We ran r²SCAN on the (111) surface of NiB (Cmcm) and found that its E$_{ads}$(H) with this run's functional is -0.36 eV.
When the ordered Hf$_{0.5}$Ti$_{0.5}$N(0 0 1) surface (I4$_{1}$/amd, tetragonal) is calculated with r²SCAN, the E$_{ads}$(H) with this run's functional is -0.48 eV.